| formula | space group | system | theory | result | experimental value |
|---|---|---|---|---|---|
| HfN3RuTi | #156 | - | DFT (LDA) | electronic DOS in a window of about ±0.2 eV centered on the Fermi energy 0.399 states/eV per atom | - |
| InGaBi2 | P4/mmm | - | WC | electronic DOS in a window of about ±0.2 eV centered on the Fermi energy 0.554 states/eV per atom; ⟨vF⟩ 9.355 10⁵ m/s | - |
| NbWN2Cl2 | Cm | -1.2% biaxial strain in the (100) plane | vdW-DF-C09 | electronic DOS in a window of about ±0.2 eV centered on the Fermi energy 0.312 states/eV per atom; elastic strain energy 5.454 meV atom⁻¹; mean in-plane stress σ∥ (positive = tensile) -5.075 GPa | - |
| HfMoN2 | P-6m2 | - | vdW-DF-cx | electronic DOS in a window of about ±0.2 eV centered on the Fermi energy 0.627 states/eV per atom; ⟨vF⟩ 2.711 10⁵ m/s; Hill-averaged shear modulus GH 132.9 GPa; VRH Young's modulus 348.5 GPa; elastic stiffness c11 498.5 GPa; elastic stiffness c12 201.3 GPa | - |
| Ca3Mg | #225 | - | DFT (LDA) | electronic DOS in a window of about ±0.2 eV centered on the Fermi energy 1.119 states/eV per atom; ⟨vF⟩ 2.737 10⁵ m/s | - |
| Se2Te4Ti3 | #156 | +4.5% uniaxial strain along [11-20] | r2SCAN+rVV10 | electronic DOS in a window of about ±0.2 eV centered on the Fermi energy 0.372 states/eV per atom | - |
| MnPdSb | #216 | on the lattice of NiMnSb | DFT-PBEsol | electronic DOS in a window of about ±0.2 eV centered on the Fermi energy 0.213 states/eV per atom; ⟨vF⟩ 9.342 10⁵ m/s; electron spin polarization in an energy window around EF 86.51 %; maximum site-projected spin moment 3.663 Bohr magnetons; isotropically averaged Drude plasma energy 5.655 eV; (ρλ)_avg over directions 15.33 10⁻¹⁶ Ω m² | unstrained MnPdSb (half-Heusler, F-43m): ordered moment = 3.95 μB (for Mn, spin moment only, XMCD sum rules) |
| HfIn3N4 | #221 | on the lattice of HfSc3N4 | DFT-PBEsol | electronic DOS in a window of about ±0.2 eV centered on the Fermi energy 0.249 states/eV per atom | - |